Formula & Symmetry & Method & Shear modulus [GPa] & Tensile modulus [GPa] \\
\hline
orthorhombic indium monosulfide & - & r2SCAN+rVV10 & 22 & 54 \\
orthorhombic PaVO$_{5}$ & Pma2 & r2SCAN+U & 67 & 176 \\
monoclinic Sc$_{6}$CP$_{2}$ & P2$_{1}$/c & r²SCAN & 56 & 139 \\
monoclinic BiSc$_{3}$Se$_{2}$ & C2/c & r²SCAN & 43 & 108 \\
γ-GaSe & R3m & r2SCAN+D4 & 19 & 48 \\
orthorhombic NaCuHfSe$_{3}$ & Pnma & r²SCAN & 19 & 48 \\
Er4HgS2 & Cmcm & r²SCAN & 40 & 105 \\
orthorhombic Ca$_{2}$CuSi & Amm2 & r²SCAN & 28 & 70 \\